Calculated properties

According to r2SCAN + SOC, electrons in ZnBeSi2N4 (space group I-4) has a Seebeck coefficient at 600 K (doping 1e+18 per cm³) of -482 μV/K, a Seebeck coefficient at 600 K (doping 1e+19 per cm³) of -287 μV/K and a Seebeck coefficient at 600 K (doping 1e+20 per cm³) of -116 μV/K.
According to HSE06 + SOC, p-type transport in Au1 O3 Sb1 (space group C2/m) has a Seebeck coefficient at 600 K (doping 1e+18 per cm³) of 220 μV/K, a Seebeck coefficient at 600 K (doping 1e+19 per cm³) of 379 μV/K, a Seebeck coefficient at 600 K (doping 1e+20 per cm³) of 199 μV/K and a Seebeck coefficient at 600 K (doping 1e+21 per cm³) of 65 μV/K.
At the HSE06 + SOC level, p-type transport in S3 Sc2 (space group C2/m) shows a Seebeck coefficient at 600 K (doping 1e+18 per cm³) of 608 μV/K, a Seebeck coefficient at 600 K (doping 1e+19 per cm³) of 411 μV/K, a Seebeck coefficient at 600 K (doping 1e+20 per cm³) of 227 μV/K and a Seebeck coefficient at 600 K (doping 1e+21 per cm³) of 92 μV/K.
At the r2SCAN + SOC level, CB electrons in I3 Sc1 (space group R-3) shows a Seebeck coefficient at 600 K (doping 1e+18 per cm³) of -793 μV/K, a Seebeck coefficient at 600 K (doping 1e+19 per cm³) of -594 μV/K, a Seebeck coefficient at 600 K (doping 1e+20 per cm³) of -396 μV/K and a Seebeck coefficient at 600 K (doping 1e+21 per cm³) of -197 μV/K.
According to r2SCAN + SOC, p-type transport in Lu1 Na1 S2 (space group R-3m) has a Seebeck coefficient at 600 K (doping 1e+18 per cm³) of 654 μV/K, a Seebeck coefficient at 600 K (doping 1e+19 per cm³) of 457 μV/K, a Seebeck coefficient at 600 K (doping 1e+20 per cm³) of 271 μV/K and a Seebeck coefficient at 600 K (doping 1e+21 per cm³) of 126 μV/K.
At the r2SCAN + SOC level, holes in Ba2CaMoO6 (space group Fm-3m) shows a Seebeck coefficient at 600 K (doping 1e+18 per cm³) of 828 μV/K, a Seebeck coefficient at 600 K (doping 1e+19 per cm³) of 630 μV/K, a Seebeck coefficient at 600 K (doping 1e+20 per cm³) of 431 μV/K and a Seebeck coefficient at 600 K (doping 1e+21 per cm³) of 234 μV/K.
At the r2SCAN + SOC level, electrons in C12H22CaO14 (space group C2) (remark: The electrons are so heavy that they may hop rather than move in bands, which the calculation assumes) shows a Seebeck coefficient at 600 K (doping 1e+18 per cm³) of -734 μV/K, a Seebeck coefficient at 600 K (doping 1e+19 per cm³) of -535 μV/K, a Seebeck coefficient at 600 K (doping 1e+20 per cm³) of -336 μV/K and a Seebeck coefficient at 600 K (doping 1e+21 per cm³) of -134 μV/K.
According to r2SCAN + SOC, CB electrons in half-Heusler ScPdBi (space group F-43m) (remark: The undoped crystal's own electrons and holes change the coefficient by 10 μV/K or more up to 10¹⁹ per cm³ at 300 K, up to 10²⁰ at 600 K and up to 10²⁰ at 900 K, and the second set's often at heavier doping and lower temperature too. Those values, of which some even have their sign reversed, hang on the gap, and on giving electrons and holes the same relaxation time. HSE06 gives these bands a gap of 0.24 eV) has a Seebeck coefficient at 600 K (doping 1e+18 per cm³) of 17 μV/K, a Seebeck coefficient at 600 K (doping 1e+19 per cm³) of -33 μV/K, a Seebeck coefficient at 600 K (doping 1e+20 per cm³) of -247 μV/K and a Seebeck coefficient at 600 K (doping 1e+21 per cm³) of -124 μV/K.